{"compound": "Ti₃Ir₂Ge₃", "space_group": "P6̄2m, No. 189", "method": "MACE-MPA-0 (machine-learned potential)", "energy of formation [eV/atom]": -0.6}
{"compound": "Hf3VS8", "space_group": "P2/m", "system": "neutral S vacancy (site 2 of 4), 24-atom cell, from the pure elements", "method": "r²SCAN+D3(BJ)", "remark": "doubtful", "defect formation energy [eV]": 4.1}
{"compound": "gallium arsenate", "space_group": "C222₁, No. 20", "system": "(110) surface, 5.0 Å thick layer", "method": "DFT-PBEsol", "electron affinity [eV]": 4.9}
{"compound": "Ba₂VO₄", "space_group": "I4/mmm, No. 139", "system": "(001) surface, 6.6 Å thick layer", "method": "DFT (r2SCAN)", "net moment [μB/atom]": 0.1}
{"compound": "NiGeO3", "space_group": "R-3", "system": "(0001) surface, 9.1 Å film", "method": "rigid-ion Morse (force field)", "surface energy [J/m2]": 1.2}
{"compound": "RbMnI3", "space_group": "P63/mmc", "system": "Cu substituting for Mn, 1 in 6", "method": "DFT (r2SCAN)", "net spin moment of the cell [μB]": 4, "largest spin moment on one atom [μB]": 4.455}
{"compound": "Nb₂WB₆", "space_group": "R3̄m, No. 166", "method": "DFT-PBEsol", "volume [Å³/atom]": 9}
{"compound": "Cs₅KBi₂", "space_group": "P6̄m2, No. 187", "system": "Na-on-K substitution, 1 out of 4", "method": "DFT-PBEsol", "density of states within about 0.4 eV of the Fermi level [states/eV per atom]": 0.474}
{"compound": "CaIrIn2", "space_group": "Cmcm", "system": "(001) surface, 8.0 Å film", "method": "hybrid DFT (HSE06)", "remark": "doubtful: it includes the strain energy of another functional's geometry", "surface energy [J/m2]": 1.0}
{"compound": "Ca3Au6Si2Ge4", "space_group": "Fmm2", "method": "DFT (LDA)", "remark": "doubtful: it includes the strain energy of another functional's geometry", "energy of mixing from CaAu2Ge2 and CaAu2Si2 in the I4/mmm structure [meV/atom]": -2.600}
{"compound": "KNa₅As₂", "space_group": "Immm, No. 71", "method": "hybrid DFT (HSE06)", "calculated band gap [eV]": 0.3}
{"compound": "Hf4MnRh3", "space_group": "P4/mmm", "method": "DFT (r2SCAN)", "volume [Å³/atom]": 17}